| compound | symmetry | system | functional | result |
|---|---|---|---|---|
| Ba₃Rh₂ZrO₉ | P6₃/mmc | - | r2SCAN meta-GGA | average volume of barium atoms by Bader partitioning 22.0 Å^3; average volume of rhodium atoms by Bader partitioning 10.5 Å^3; average volume of zirconium atoms by Bader partitioning 9.8 Å^3; average volume of oxygen atoms by Bader partitioning 12.5 Å^3 |
| Ce₃CI₅ | P1̄ | - | r²SCAN+U | hole mass mh at 10° off the b-axis 0.98 m0; m*h (13° off [101̄]) 4.5 m0; m*h (25° off [111]) 6.7 m0 |
| AgMn2Se4 | P2/m | - | r2SCAN meta-GGA | volume per atom 21.8 Å³/atom |
| Zn₂InSbO₆ | R3 | - | r²SCAN with spin–orbit coupling | electronic band gap at the r2SCAN+SOC level 1.92 eV |
| LiTl₂MnBr₅ | Cmc2₁ | - | r²SCAN+U+rVV10 | volume per atom 29.0 Å³/atom |
| Ba₃Hf₂TiO₉ | P3̄m1 | - | r2SCAN meta-GGA | hole effective mass in the ab plane 2.1 m0; hole effective mass along [001] 2.1 m0 |
| NbRuGe | Pnma | - | r2SCAN meta-GGA | bare intraband plasma frequency ħω_p 3.12 eV; minimum Drude plasma frequency over polarization directions 2.65 eV; first (lowest) plasmon energy 22.05 eV; solar absorptivity of the opaque material 43 %; T_lum (film thickness 10 nm) 17 %; energy width ΔE of the hyperbolic window 0.00 eV |
| Ta₄Al₅ | I4/mmm | - | r2SCAN meta-GGA | tantalum electric field gradient (Vzz) -5.42 ×10²¹ V/m²; asymmetry parameter of the electric field gradient at Ta 0.84; magnitude of the Ta quadrupole coupling constant 415 MHz; highest pure quadrupole resonance frequency of tantalum 82.3 MHz |
| Li₃MnTaO₆ | C2 | - | r²SCAN+U | electron density-of-states effective mass 3.2 m0; conduction band effective density of states Nc at 300 K 1.4e+20 cm⁻³; energy difference from the first conduction band to the next with the same spin 0.21 eV; energy offset to the CBM of the other spin channel 0.97 eV; hole eff. mass 3.3 m0; hole density-of-states effective mass 3.3 m0 |
| Cs3Ag2I2Br3 | I4/mmm | - | HSE06 hybrid DFT | theoretical bandgap energy 2.07 eV |
| Sr₄YMg₅ | P4/mmm | - | r2SCAN meta-GGA | g(EF) 0.84 per eV per atom |
| Cs₃GaSe₃ | C2/m | - | r²SCAN+rVV10 | gallium electric field gradient (Vzz) 5.40 ×10²¹ V/m²; asymmetry parameter of the electric field gradient at Ga 0.58; magnitude of the Ga quadrupole coupling constant 22.3 MHz; highest pure quadrupole resonance frequency of gallium 11.8 MHz |
| LiPbBiCl₆ | P3̄1c | - | r²SCAN+rVV10 | volume per atom 27.1 Å³/atom |
| Rb₂CdCl₂F₂ | I4/mmm | - | r²SCAN+rVV10 | Rb 4p orbital occupancy per atom 6.0; normalized first moment of the occupied Rb 4p projected density of states about the VBM -8.00 eV; Cd 4d orbital occupancy per atom 10; normalized first moment of the occupied Cd 4d projected density of states about the VBM -5.76 eV; Cl 3p orbital occupancy per atom 5.7; normalized first moment of the occupied Cl 3p projected density of states about the VBM -0.66 eV |
| CsNpVCl₆ | P312 | Mössbauer hyperfine parameters of 237Np | r2SCAN meta-GGA | Np Mössbauer isomer shift with respect to NpAl₂ 29 mm/s |
| BaSrBiMgO₆ | F4̄3m | - | r2SCAN meta-GGA | barium electric field gradient (Vzz) 0.00 ×10²¹ V/m²; strontium electric field gradient (Vzz) 0.00 ×10²¹ V/m²; bismuth electric field gradient (Vzz) 0.00 ×10²¹ V/m²; magnesium electric field gradient (Vzz) 0.00 ×10²¹ V/m²; oxygen electric field gradient (Vzz) 6.33 ×10²¹ V/m²; asymmetry parameter of the electric field gradient at O 0.34 |
| ReN2 | P21/c | - | r2SCAN meta-GGA | G-modulus 270 GPa; E 664 GPa; Poisson's coefficient ν 0.23; density ρ 13.3 g/cc; incompressibility K 405 GPa; AU 0.13 |
| K₂PtNp₃O₁₂ | R3̄m | - | r²SCAN+U | Np 5f orbital occupancy per atom 3.5; normalized first moment of the occupied Np 5f projected density of states about the VBM -1.91 eV; O 2p orbital occupancy per atom 4.6; normalized first moment of the occupied O 2p projected density of states about the VBM -2.74 eV |
| ZrAuGaAl | Pmmm | - | r2SCAN meta-GGA | shortest Au–Al bond length 2.85 Å; shortest Zr–Ga bond length 2.85 Å |
| SrPdCu | P6̄m2 | - | r2SCAN meta-GGA | reflectance at a wavelength of 450 nm 45 %; reflectance at a wavelength of 550 nm 46 %; reflectance at a wavelength of 633 nm 46 %; reflectance at a wavelength of 650 nm 45 % |
| YNi2Ga3 | P6/mmm | - | r2SCAN meta-GGA | reflectance at a wavelength of 450 nm 43 %; reflectance at a wavelength of 550 nm 45 %; reflectance at a wavelength of 633 nm 52 %; reflectance at a wavelength of 650 nm 51 % |
| Li3Sc2TiS6 | C2/m | - | r2SCAN meta-GGA | volume per atom 17.5 Å³/atom |
| Li₃AtBr₂ | Cc | - | r²SCAN shifted to the HSE06 gap with spin–orbit coupling | static refractive index n(0) 1.79; high-frequency dielectric constant ε∞ 3.21; n at 589 nm 1.84; optical birefringence (λ → ∞) 0.004; optical birefringence at 589 nm 0.006; Abbe value 25 |
| PdPt₅ | Cmmm | - | r2SCAN meta-GGA | ε2^inter(0.5 eV) 109; ε2^inter(0.75 eV) 54; ε2^inter(1 eV) 38; ε2^inter(1.25 eV) 28; ε2^inter(1.5 eV) 23; ε2^inter(2 eV) 15 |
| Na₂Fe₂NpO₆ | Cm | - | r²SCAN+U | shortest Fe–O bond length 2.06 Å; shortest Np–O bond length 2.07 Å; shortest Na–O bond length 2.35 Å |
| NaScSnCl₆ | P3̄1c | - | r²SCAN+rVV10 | hole effective mass in the ab plane 0.68 m0; hole effective mass along [001] 0.73 m0 |
| Rb₂BaOs₂O₇ | I4/mmm | - | r2SCAN meta-GGA | largest on-site spin moment (sphere-integrated) 1.00 μB |
| LiAg2UCl8 | P2/m | - | HSE06 hybrid DFT | theoretical bandgap energy 1.81 eV |
| SrSn(IO₃)₆ | R3̄ | - | r2SCAN meta-GGA | Sn 5s orbital occupancy per atom 0.7; normalized first moment of the occupied Sn 5s projected density of states about the VBM -6.84 eV; Sn 5p orbital occupancy per atom 1.0; normalized first moment of the occupied Sn 5p projected density of states about the VBM -4.47 eV; I 5p orbital occupancy per atom 2.2; normalized first moment of the occupied I 5p projected density of states about the VBM -4.73 eV |
| PrPdP | P63/mmc | - | r2SCAN meta-GGA | product of resistivity and electron mean free path along the least favourable axis 79.6 ×10⁻¹⁶ Ω m² |
| LiLuPtPb | F4̄3m | - | r2SCAN meta-GGA | ΔHf -0.80 eV atom⁻¹ |
| strontium hexafluoroarsenate (Sr(AsF₆)₂) | I4̄2d | - | r2SCAN meta-GGA | strontium electric field gradient (Vzz) -1.73 ×10²¹ V/m²; asymmetry parameter of the electric field gradient at Sr 0.00; magnitude of the Sr quadrupole coupling constant 12.7 MHz; highest pure quadrupole resonance frequency of strontium 2.12 MHz; arsenic electric field gradient (Vzz) 5.97 ×10²¹ V/m²; asymmetry parameter of the electric field gradient at As 0.09 |